DFT results

formula  symmetry  case  functional  T_N^MFA (linear response) [K]  linear-response Curie–Weiss temperature Θ_CW [K]  magnon bandwidth from linear-response theory [meV]  linear-response magnon speed [km s⁻¹]
K3CoI5  Pnma, orthorhombic  transition: Néel  r2SCAN+U linear response  9.0  -9  2  1.3